DFT results

| Formula | Functional | Remark | Result |
|---|---|---|---|
| Pt(001) on TiO2(101) (anatase structure) | r2SCAN+rVV10 | this method failed a lab check: a work of adhesion's change between two substrates | work of separation 0.970 J/m²; work of adhesion (at most twice the metal's surface energy) 0.967 J/m²; contact angle 128 degrees |
| Pnma LaLuO3 (100)/Pm-3m BaSnO3 (110) junction | r2SCAN+rVV10 | - | work of separation 3.00 J/m²; shortest distance across 2.07 Å; interface dipole -0.655 eV |
| R-3 CrGeTe3 (0001)/F-43m BAs (111)B junction | r2SCAN+rVV10 | - | work of separation 0.254 J/m²; shortest distance across 3.60 Å |
| Pnnm RuP2 (010)/I4_1/amd YPO4 (110) junction | r2SCAN+rVV10 | - | work of separation 1.45 J/m²; shortest distance across 2.35 Å; interface dipole -0.00221 eV |
| I4_1/amd TiO2 (112)/P-43m Cu3TaS4 (100) junction | r2SCAN+rVV10 | - | work of separation 0.531 J/m²; shortest distance across 1.88 Å; interface dipole 0.0880 eV |
| P6_3/mmc Ti2GaN (0001)/Fm-3m Rh (111) junction | r2SCAN+rVV10 | - | work of separation 6.24 J/m²; shortest distance across 2.34 Å; contact potential -0.317 eV |
| P63/mcm Mn5Ge3(0001) on P63/mmc Ru(0001) | r2SCAN+rVV10 | - | work of separation 3.87 J/m²; shortest distance across 2.49 Å; contact potential -0.662 eV |
| Pn-3m Ag2O (100)/P-3m1 La2O3 (0001) junction | r2SCAN+rVV10 | - | work of separation 0.976 J/m²; shortest distance across 2.12 Å; interface dipole 0.275 eV |
| Im-3m Na (111)/Pmmn TaNi3 (100) junction | r2SCAN+rVV10 | - | work of separation 1.52 J/m²; shortest distance across 2.59 Å; contact potential -2.33 eV |
| Fm-3m ZrC (100)/Fm-3m ZrN (100) junction | r2SCAN+rVV10 | - | work of separation 4.13 J/m²; shortest distance across 2.26 Å; contact potential 1.74 eV |
| P-3m1 PdTe2 (0001)/P-3m1 MgBe2N2 (10-11) junction | r2SCAN+rVV10 | this method failed a lab check: work of separation | work of separation 0.433 J/m² |
| I4/mcm Ta5Ge3 (110)/Fm-3m Cu (110) junction | r2SCAN+rVV10 | - | work of separation 4.14 J/m²; shortest distance across 2.37 Å; contact potential -0.447 eV |
| F-43m GaAs (111)B/P4/nmm LaOF (101) junction, lattice match 2 | r2SCAN+rVV10 | - | work of separation 0.903 J/m²; shortest distance across 1.81 Å; interface dipole 1.09 eV |
| P4/nmm BiOF (001)/Pm-3m BaSnO3 (100) junction | r2SCAN+rVV10 | - | work of separation 0.758 J/m²; shortest distance across 2.21 Å; interface dipole -0.678 eV |
| Fm-3m ErAs (100)/Pnma Sb2Se3 (101) junction, lattice match 3 | r2SCAN+rVV10 | this method failed a lab check: work of separation | work of separation 0.599 J/m² |
| Fm-3m Rh (111)/P6_3/mmc MoS2 (0001) junction | r2SCAN+rVV10 | this method failed a lab check: work of separation | work of separation 1.61 J/m² |